Task: estimate the r2SCAN+U with the gap of HSE06, with independent particles result for Mg11V6O26 (P-1) (gap: HSE06, wavelength: 223, period: 100, width: 30, height: 150).
Answer: n (film, λ = 223 nm) 2.67 and film extinction coefficient at 223 nm 0.55